GGA-PBEsol predicts that orthorhombic C2Hf2MoN [Imm2] has a volume per atom of 11.3 A^3/atom. AM05 predicts that orthorhombic Ag3Al5 [Pmmm] has a volume per atom of 16.4 A^3/atom. HSE06 hybrid DFT predicts that rhombohedral Al4CrPt2 [R-3m] has a volume per atom of 15.3 A^3/atom. r²SCAN+D4 predicts that triclinic Cu2MgSSe3Si [P1] (ordered P1 structure with 67% unlike-atom pairs) has a volume per atom of 20.8 A^3/atom. mBEEF gives cubic MnS4Y2 [Fd-3m] (under uniaxial strain of +3% in the [001] direction) a volume per atom of 24.9 A^3/atom. GGA-PBEsol gives tetragonal ordered BaMg0.5Hg0.5As2 [I-4m2] a volume per atom of 26.0 A^3/atom. vdW-DF3-opt1 predicts that TaNiAgAl [F-43m] has a volume per atom of 14.7 A^3/atom. BEEF-vdW gives cubic Cu5Ti [F-43m] (under uniaxial strain of +0.5% in the [110] direction) a volume per atom of 13.3 A^3/atom.